Task: estimate the HSE06 hybrid DFT result for Mo on Al's site in alpha-Al2O3 (R-3c) (net spin 1 μB at charge +2 and 2 μB at charge +1) (remark: such energies were too low in their lab check).
Answer: vertical luminescence energy for conduction-band electron capture, initial defect charge +2 4.64 eV, E_opt (vertical), electron photoionization to the conduction band from charge +1 7.02 eV, vertical emission energy for radiative capture of a hole by the defect in charge state +1 1.10 eV and vertical excitation energy from the VBM to the defect level, initial charge state +2 3.47 eV